| compound | case | method | remark | result |
|---|---|---|---|---|
| clean (111) surface of aluminum | Ru atom (bonded to 4 O) of intact adsorbed RuO4, 0.91 nm⁻² coverage | r2SCAN ΔSCF on r2SCAN+rVV10 geometries | its lab check passed, but had no case like this; its calibration, in a metal, may not carry over; at best metastable, as a reacted form is lower; less sure for a transition metal in a compound | binding energy of the Ru 3d5/2 photoemission line (zero at the Fermi level, calibrated using one measured line) 282.00 eV |
| clean (0001) surface of ruthenium | surface Ru atom (bonded to 9 Ru, and to O and C of the adsorbate; level with the adsorbate-free surface's top heavy atom; one of 4 alike) beside intact adsorbed dicobalt hexacarbonyl tert-butylacetylene, 0.63 nm⁻² coverage | r2SCAN ΔSCF on r2SCAN+rVV10 geometries | its lab check passed, but had no case like this; partly dissociated, with a bond stretched by over 18% | binding energy of the Ru 3d5/2 photoemission line (zero at the Fermi level, calibrated using one measured line) 279.88 eV; Ru 3d5/2 CLS relative to the substrate component -0.11 eV; initial-state contribution to the Ru 3d5/2 core-level shift relative to the substrate peak -0.10 eV; Ru 3d5/2 core-level shift from the substrate line (final-state part only) -0.01 eV |
| bare (110) face of RuAl | surface Ru atom (bonded to 6 Al and 4 Ru, and to C of the adsorbate; 0.1 Å above the adsorbate-free surface's top heavy atom; one of 4 alike) beside intact adsorbed MgCp2, 1.00 nm⁻² coverage | r2SCAN ΔSCF on r2SCAN+rVV10 geometries | its lab check passed, but had no case like this; partly dissociated, with a bond stretched by over 18%; its calibration, in a metal, may not carry over; at best metastable, as a reacted form is lower | binding energy of the Ru 3d5/2 photoemission line (zero at the Fermi level, calibrated using one measured line) 278.62 eV |